DFT results

The (110) surface plane of AgBSe2 [#122] (10.0 Å film) was studied in r2SCAN, where its ionisation energy equals 5.63 eV.
A neutral vacant Ta site (Va_Ta) (next to 5 Se and 1 Te) in Ta2Mo2Se5Te3 [#1] (24-atom cell, from the pure elements) was studied in r2SCAN+rVV10, where its formation enthalpy equals 3.37 eV.
A neutral H vacancy in Na2HOBr [P21/m] (30-atom cell) was studied in TM, where its calculated widest band gap in the vicinity of the Fermi level equals 2.247 eV and its calculated highest occupied to lowest unoccupied eigenvalue gap equals 1.268 eV.
Within r2SCAN, a neutral Si interstitial (Si_i) in Ge11SiC4 [#6] (48-atom cell, from the pure elements) (remark: doubtful) is found to have a formation enthalpy of 3.07 eV.
A 2D sheet of BiSbSeTe2 [#166] (2 layers) was studied in r2SCAN+D3(BJ), where its EA equals 4.52 eV.
Within PBEsol, a Co dopant on a Fe site (Co_Fe) in Fe2TlSe2 [#139] (1 in 10) is found to have a D(E) averaged from about 0.4 eV below to about 0.4 eV above EF of 0.706 states/eV per atom, a spin polarization ratio near the Fermi energy of 0.24 %, a net magnetic moment of the simulation cell (spin only) of 26.51 μ_B and a largest local magnetic moment (spin contribution) of 2.593 μ_B.
A 2D sheet of indium monotelluride [#166] (1 layer) was studied in r2SCAN+D3(BJ), where its mh* (harmonic average over directions) equals 3.442 m_e.
Within HSE06, Al5GaPAs2Sb3 [#8] is found to have a formation energy of -0.41 eV per atom.
Within r2SCAN, Cd3PbSSeTe2 [#69] is found to have a Cd–neighbour distance averaged over the 6 closest atoms of 2.962 Å.
Within TM, the (100) surface plane of Mg2ZnS2Se [#36] (11.9 Å film) (remark: doubtful: it includes the strain energy of another functional's geometry) is found to have a surface energy σ of 0.65 J/m².
TaNb3As2P2 [#5] was studied in r2SCAN, where its length of lattice vector a equals 4.799 Å, its cell parameter along the b axis equals 11.60 Å, its lattice parameter c equals 4.799 Å and its cell angle beta (conventional cell) equals 90.54 deg.
BaRh2Zn [R3m] was studied in PBEsol, where its D(E) averaged from about 0.4 eV below to about 0.4 eV above EF equals 0.841 states/eV per atom.